crystal  case  functional  longest I-Si bond length within the adsorbate [Å]  Si-H bond length within the adsorbate [Å]
SiH₂I₂ coadsorbed with a pre-existing acetylacetonate adlayer (1.9 acac per nm²) on a Ni/Si-terminated NiSi(111) slab  1.54 nm² cell, acac: acetylacetonate  rev-vdW-DF2  2.48  1.48